Formula & System & Functional & Remark & Result \\
\hline
Gd-substituted wurtzite Al0.67Sc0.33N (4.17% cation-site substitution) & fully relaxed, one Al30Sc16Gd2N48 SQS, uniform switching through the layered hexagonal (P6_3/mmc) structure & r2SCAN+rVV10 & 4f levels left out & transition-state cell volume normalised by the number of cation sites 22.57 Å3; transition-state c/a ratio 1.275; calculated electronic band gap (at the transition state) 1.73 eV \\
Lu-substituted wurtzite Al0.75Sc0.25N (8.33% cation-site substitution) & zero pressure, single Al32Sc12Lu4N48 SQS realization, lowest switching path found with all atoms free to move independently, 48 f.u. & r2SCAN+rVV10 & - & transition-state cell volume normalised by the number of cation sites 23.53 Å3; transition-state c/a ratio 1.508; calculated electronic band gap (at the transition state) 3.08 eV \\
tetragonal P42/nmc ZrO2 with Lu and Nb substituting 3.12% and 3.12% of the cations, respectively & cell and ions relaxed to zero stress, single Zr30LuNbO64 SQS cell & r2SCAN+rVV10 & - & volume per cation 33.62 Å3 \\
layered hexagonal (held flat) AlN with Sc on 8.33% of the cation sites & clamped to the wurtzite phase's (0001) plane at -1% biaxial strain, one quasi-random Al44Sc4N48 cell & r2SCAN+rVV10 & - & volume per cation 18.73 Å3; c/a axial ratio 1.437; average in-plane stress (positive = tensile, negative = compressive) -41.0 GPa \\